Simulation summary

Formula; Space group; System; Functional; Result
tetragonal ordered Ba0.5Ca0.5InAlTe4; No. 89; -; DFT (PBEsol); lowest zone-centre optic mode frequency (negative when imaginary) 38.40 cm⁻¹
tetragonal RbNa2SbO4; No. 121; +2% biaxial strain in the (001) plane; r2SCAN meta-GGA; "lowest zone-centre optic mode frequency (negative when imaginary) 101.4 cm⁻¹; average high-frequency dielectric constant 2.697; zero-frequency electronic refractive index (directional average) 1.642; refractive index difference n_e − n_o 0.016"